orthorhombic MgFeSn2 intermetallic in Cmcm, orthorhombic was studied in r2SCAN, where its Fermi-level DOS including spin-orbit effects equals 0.48 per eV per atom.
Within r²SCAN+rVV10, tetragonal CdGePo4Tl2 in I-42m, tetragonal is found to have a Fermi-level DOS including spin-orbit effects of 0.03 per eV per atom.
Within r2SCAN, monoclinic Ru3Ir7 intermetallic in C2/m, monoclinic is found to have a Fermi-level DOS including spin-orbit effects of 0.81 per eV per atom and an atomisation energy per atom including spin-orbit effects of 6.35 eV atom⁻¹.
Within r2SCAN, Ta2RhAu in Pmmm is found to have a Fermi-level DOS including spin-orbit effects of 0.62 per eV per atom.
Zr2GeTe in R3m was studied in r2SCAN, where its Fermi-level DOS including spin-orbit effects equals 0.09 per eV per atom.
orthorhombic Ba2MgAu3 intermetallic in Fmmm, orthorhombic was studied in r2SCAN, where its Fermi-level DOS including spin-orbit effects equals 0.66 per eV per atom.
Within r2SCAN, La2IrAl3 in R-3m is found to have a Fermi-level DOS including spin-orbit effects of 0.38 per eV per atom and an atomisation energy per atom including spin-orbit effects of 4.81 eV atom⁻¹.
Within r2SCAN, monoclinic Pd5Au5Al2 intermetallic in C2/m, monoclinic is found to have a Fermi-level DOS including spin-orbit effects of 0.34 per eV per atom.
monoclinic Pd4SnSb (palladium tin antimonide) in C2/m, monoclinic was studied in r2SCAN, where its Fermi-level DOS including spin-orbit effects equals 0.44 per eV per atom.
Within r2SCAN, tetragonal Fe2NiIr5 intermetallic in I4/mmm, tetragonal is found to have a Fermi-level DOS including spin-orbit effects of 0.80 per eV per atom and an atomisation energy per atom including spin-orbit effects of 5.80 eV atom⁻¹.
Within r2SCAN, hexagonal Mg2CoSn intermetallic in P6_3/mmc, hexagonal is found to have a Fermi-level DOS including spin-orbit effects of 0.46 per eV per atom.
Within r²SCAN+rVV10, monoclinic La4BiCl5 (lanthanum bismuth chloride) in C2/m, monoclinic is found to have a Fermi-level DOS including spin-orbit effects of 0.43 per eV per atom.
hexagonal AgTaS2 (silver tantalum sulfide) in P6_3/mmc, hexagonal was studied in r2SCAN, where its Fermi-level DOS including spin-orbit effects equals 0.14 per eV per atom.
Within r2SCAN, IrPt6Zn in C2/m is found to have a Fermi-level DOS including spin-orbit effects of 1.14 per eV per atom and an atomisation energy per atom including spin-orbit effects of 4.95 eV atom⁻¹.
tetragonal Bi2PdO4 (bismuth palladium oxide) in I4cm, tetragonal was studied in r2SCAN, where its Fermi-level DOS including spin-orbit effects equals 0.15 per eV per atom.
monoclinic Mg3Au4In7 intermetallic in C2/m, monoclinic was studied in r2SCAN, where its Fermi-level DOS including spin-orbit effects equals 0.33 per eV per atom.